Q: What does ωB97M-V//ωB97X-D3(BJ) give for an intermediate of the gas-phase ligand exchange Ir(acac)(cod) + Al(CH3)2Cl → Ir(cod)Cl + Al(acac)(CH3)2 (singlet, with both the old and the new bonds; acac: acetylacetonate, cod: 1,5-cyclooctadiene) (remark: not checked against measurements)?
A: The relative enthalpy ΔH at 298 K (isolated reactants taken as zero) is -92.7 kJ/mol.

Q: What does r²SCAN+rVV10 give for Y,Ta co-doped antipolar orthorhombic Pbca Hf0.5Zr0.5O2 with 6.25% Y and 6.25% Ta on the cation sites (-2% biaxial strain relative to the polar phase's (001) plane, lowest-energy orientation for this phase, one Hf14Zr14Y2Ta2O64 SQS cell)?
A: The mean Bader charge on Y atoms is 2.25 e, the mean Bader charge on Hf atoms is 2.73 e, the mean Bader charge on Zr atoms is 2.69 e, the mean Bader charge on Ta atoms is 3.04 e and the mean Bader charge on O atoms is -1.35 e.

Task: estimate the r²SCAN on r²SCAN+rVV10 geometries result for the reaction Si-N + HCl → Si-Cl + H-N of one molecule with one Si-N bond in glassy Si2N2O (3-bond average, typical sites) (remark: the same calculation in r2SCAN+rVV10 missed its lab check on reaction energies; a learned potential made the glass; many such bonds gave no path; at some sites the attacked bond doesn't fully break).
Answer: ΔE_r with respect to the isolated gas molecule and the empty glass host (exothermic if < 0) 1.55 eV

Task: estimate the optB88-vdW//rev-vdW-DF2 result for the reaction SiH3N(C(CH3)(NCH(CH3)2))(CH(CH3)2)* → iPr-amd* + SiH3* on Ni/Si-terminated NiSi(010) (axes b < a < c) (iPr-amd: N,N'-diisopropylacetamidinate) (remark: the same calculation in rev-vdW-DF2 missed its lab check; a lower, chelated state may have been missed; the surface itself rearranges; the barrier may be too low, as DFT didn't follow the whole path).
Answer: energy barrier for the surface reaction from the adsorbed initial state 0.99 eV

Q: What does PBE0-D3(BJ)//ωB97X-D3(BJ) give for dissociative ionization of gaseous Nb(CF3)Cl4 into Nb(CF3)Cl3 + Cl⁺ + 2 e⁻ by electron impact (remark: not checked against measurements)?
A: The thermochemical threshold E_th(0 K) is 16.06 eV.

Task: estimate the r²SCAN result for a Be–H defect pair (Be_Ga–H_i) in beta-Ga2O3 (charge 0, on the Ga site with 4 O at 1.84 to 1.87 Å, atom: Be with 4 O at 1.60 to 1.94 Å, part of the defect).
Answer: net Bader charge on Be in the ground state 1.74 e

Task: estimate the r²SCAN+rVV10 result for AlN with dual cation substitution by Zn (8.33%) and Zr (8.33%) in the layered-hexagonal (h-BN-type) phase, layers held planar (in-plane lattice fixed to that of wurtzite (0001) at +2% biaxial strain, one Al40Zn4Zr4N48 special quasirandom structure).
Answer: effective coordination number around Al 3.8, mean interatomic distance from Al to its bonded neighbors 1.879 Å, effective coordination number around Zn 3.9, mean interatomic distance from Zn to its bonded neighbors 2.000 Å, effective coordination number around Zr 4.4 and mean interatomic distance from Zr to its bonded neighbors 2.049 Å

Q: What does harmonic transition-state theory on rev-vdW-DF2 give for the reaction RuCl2(CO)3* + Si* → RuCl(CO)3* + SiCl* on Ru(0001) precovered with 12.6 Si per nm² (1.59 nm² cell) (remark: this method missed its lab check on clean surfaces' barriers; the surface itself rearranges; an adsorbed state may be short-lived; it may split as it lands; the layer has a lower arrangement that the search missed; the barrier may be far too high, as the path may not begin at the reactant's lowest pose; the search may have missed a lower arrangement of the layer; may be too fast, as any rise to the separated fragments isn't counted)?
A: The log10 of the forward rate coefficient in s⁻¹ per surface site at 200 °C, for unit coverages of the reactants is 2.9, the log10 of the forward rate coefficient in s⁻¹ per surface site at 300 °C, for unit coverages of the reactants is 4.5 and the log10 of the forward rate coefficient in s⁻¹ per surface site at 400 °C, for unit coverages of the reactants is 5.7.

Q: What does r²SCAN with half a core hole give for an O atom (neighbours Ga at 1.86 Å (which has 4 O), Ga at 1.86 Å (4 O), Ga at 1.97 Å (4 O); 2.4 Å from the defect) at an O vacancy (charge 0; the missing O was bonded to 3 Ga; nearest metals Ga at 1.4 Å, Ga at 1.6 Å, Ga at 2.0 Å, Ga at 2.8 Å and Zn at 3.1 Å) in non-crystalline Ga-Zn oxide of metal composition Ga:Zn = 5:1 (broadening = 1 eV, energy calibrated to expt. ZnO peak) (remark: not checked against measurements; a learned potential made the glass)?
A: The O K-edge XANES peak height (absolute cross section, peak 1 of 3) is 1.10 Mb, the oxygen K-edge photoabsorption cross section at peak 2 of 3 is 1.18 Mb and the peak absorption cross section σ_peak at the oxygen K edge (3rd peak out of 3) is 0.57 Mb.

Q: What does LAK on r²SCAN geometries give for an O atom (neighbours Ga at 1.86 Å (which has 4 O), Ga at 1.93 Å (5 O), In at 2.24 Å (6 O); 2.55 Å from the defect) at interstitial H (charge -1; as H on metal; nearest metals Ga at 1.7 Å, Zn at 1.7 Å, Ga at 2.5 Å, In at 3.5 Å and In at 3.6 Å) in non-crystalline In–Ga–Zn oxide with [In]:[Ga]:[Zn] = 2:3:1 (remark: such values missed their lab check; a learned potential made the glass; usually not the lowest form at this charge; includes a lasting rearrangement of the glass)?
A: The ¹⁷O quadrupole coupling constant (C_Q) is 3.17 MHz and the quadrupolar asymmetry parameter η_Q is 0.65.

Q: What does HSE give for a Ta dopant on a Si site (TaSi) in zinc-blende SiGe [F-43m] (an ordered alloy, charge -1, spin 1, about Td symmetry, nucleus: Si with 4 Ge at 2.39 to 2.40 Å, 7.87 Å from the atom with the most spin, mean of 12 alike)?
A: The local spin population from Voronoi analysis is 0.001 electrons.

Task: estimate the HSE06 ΔSCF on r²SCAN geometries result for an O atom (neighbours Ga at 1.87 Å (which has 5 O), Zn at 1.88 Å (4 O), Zn at 1.90 Å (5 O); 3.7 Å from the defect) at an O vacancy holding one H (charge +1; as H on metal; the missing O was bonded to 1 In and 3 Zn; nearest metals Zn at 1.9 Å, Zn at 2.3 Å, Zn at 2.5 Å, In at 2.8 Å and Zn at 3.8 Å) in non-crystalline In–Ga–Zn oxide with [In]:[Ga]:[Zn] = 2:1:2 (remark: not checked against measurements; a learned potential made the glass; without the cell's charged background, about 0.2 eV higher per unit of positive charge).
Answer: ΔBE(O 1s) relative to the O mean in the defect-free film -0.49 eV

Q: What does r²SCAN+rVV10 give for an O vacancy plus H close to the interface between amorphous HfO2 and a MoS2 monolayer (distance from interface 1 into the amorphous HfO2: 1.1 Å) (remark: one site in one model; one charge is only metastable; includes a wider rearrangement of the stack; its depth differs with its charge; the same calculation in HSE06 missed its lab check)?
A: The defect level (+1/-2) above the valence band edge of monolayer MoS2 is 2.08 eV, the defect level (-1/-2) above the valence band edge of monolayer MoS2 is 2.09 eV and the defect level (-2/-3) above the valence band edge of monolayer MoS2 is 2.45 eV.

Task: estimate the r²SCAN result for Co diffusion along the Σ11 (332)[1-10] symmetric tilt grain boundary in fcc Cu (remark: this method missed its lab check).
Answer: E_a along [1-10], with any defect formation energy included 1.32 eV, E_a along [11-3], with any defect formation energy included 1.56 eV, activation energy in the easiest direction minus the bulk value -0.66 eV and activation enthalpy of s·δ·D_gb relative to volume diffusion, lowest-energy direction -0.66 eV

Q: What does r²SCAN give for a Zn atom (bonded to 5 O; 3.91 Å from the defect) at an O vacancy (charge 0; the missing O was bonded to 1 In and 3 Zn; nearest metals Zn at 1.9 Å, In at 2.2 Å, Zn at 2.3 Å, Zn at 2.3 Å and In at 3.3 Å) in non-crystalline In-Zn oxide of metal composition In:Zn = 2:1 (remark: such values missed their lab check; a learned potential made the glass; includes a lasting rearrangement of the glass)?
A: The ⁶⁷Zn quadrupolar coupling constant C_Q is -22.3 MHz and the quadrupolar asymmetry parameter η_Q is 0.36.

Q: What does PBEsol on rescaled r²SCAN geometries give for Cu on one Al site paired with F displaced from the center of a second, vacant Al site in Al [Fm-3m] (108-site cell, d_pair = 3.28 Å, site-to-site distance 3.99 Å, 2 host neighbors in common, CN(F–Al) = 3) (remark: the same calculation in r2SCAN missed its lab check on indium's pairs in Cu and Ag; may include binding to the vacancy beside F; may not be converged with the k-mesh)?
A: The E_b (positive if bound) is 0.026 eV.